HSE06 predicts that Sc substituting for Ag in delafossite AgInO2 (space group R-3m) (1 in 7) has a computed largest energy gap near the Fermi level of 1.274 eV and a computed highest occupied to lowest unoccupied eigenvalue gap of 0.495 eV. Measurements on undoped AgInO2 (α, delafossite, R-3m) find a band gap of 1.92 eV.

HSE06 predicts that the point defect I_Cu^0 in a sheet of copper(I) iodide (CuI) (calculated in a cell of 36 atoms) (remark: doubtful: a label or description may not fit the structure that was computed) has a computed largest energy gap near the Fermi level of 2.035 eV, a net spin magnetisation per cell of 2 μB and a maximum local spin moment of 0.588 μB.

rVV10 gives the point defect Ge_N in AgNCO (space group P2_1/m, No. 11) (site fraction 1/8) a computed largest energy gap near the Fermi level of 1.341 eV and a computed highest occupied to lowest unoccupied eigenvalue gap of 0.351 eV.

r²SCAN gives SnFeAg2Se4 (space group Pmn2_1, No. 31) a computed largest energy gap near the Fermi level of 0.237 eV and a computed highest occupied to lowest unoccupied eigenvalue gap of 0.237 eV.

HSE06 predicts that Ga8As3Sb5 (space group Amm2, No. 38) has a computed largest energy gap near the Fermi level of 0.652 eV and a computed highest occupied to lowest unoccupied eigenvalue gap of 0.652 eV.

HSE06 gives the point defect v_Ga^0 (site 1 of 3) in AlGa3In4As8 (space group Pm, No. 6) (calculated in a cell of 32 atoms) (remark: doubtful) a computed largest energy gap near the Fermi level of 0.204 eV.

LDA predicts that the point defect Zn_Cd^0 (next to 4 S) in Zn4Cd2S5Se (space group Cm, No. 8) (calculated in a cell of 36 atoms) has a computed largest energy gap near the Fermi level of 0.970 eV and a computed highest occupied to lowest unoccupied eigenvalue gap of 0.970 eV.

M06-2X predicts that In3GaPAs3 (space group P1) has a computed largest energy gap near the Fermi level of 3.139 eV and a computed highest occupied to lowest unoccupied eigenvalue gap of 3.139 eV.

HSE06 predicts that Ge substituting for Al (site 2 of 4) in InGa3Al4P8 (space group R3m) (1 in 12) (remark: doubtful: the k-mesh, or the interpolation on it, may be too coarse) has a computed largest energy gap near the Fermi level of 1.125 eV, a net spin magnetisation per cell of 1 μB and a maximum local spin moment of 0.119 μB.

HSE06 gives the point defect v_Mg^0 (next to 3 S and 1 Se) in CdMgSSe (space group Cm, No. 8) (calculated in a cell of 36 atoms) a computed largest energy gap near the Fermi level of 1.948 eV, a computed highest occupied to lowest unoccupied eigenvalue gap of 0.000 eV, a net spin magnetisation per cell of 2 μB and a maximum local spin moment of 0.569 μB.

AM05 predicts that the point defect Rb_Cs in ZrCs2Br5I (space group I4mm, No. 107) (site fraction 1/8) has a computed largest energy gap near the Fermi level of 2.226 eV and a computed highest occupied to lowest unoccupied eigenvalue gap of 2.226 eV.

r²SCAN gives the point defect Pd_Zn in stannite copper zinc germanium sulfide (site fraction 1/5) a computed largest energy gap near the Fermi level of 0.584 eV and a computed highest occupied to lowest unoccupied eigenvalue gap of 0.000 eV. Experiment gives undoped Cu2ZnGeS4 (stannite, I-42m) a band gap of 2.25 eV (300 K, direct).